DFT results

Task: estimate the PBE-D3(BJ) result for LAU-framework SiO2 at a temperature of 245 K and a pressure of 3 bar.
Answer: energy above the quartz form 11.5 kJ/mol per T

Q: What does PBE-D3(BJ) give for cancrinite-type AlPO4 at 8 bar and 380 K?
A: The energy above the quartz form is 10.4 kJ/mol per T.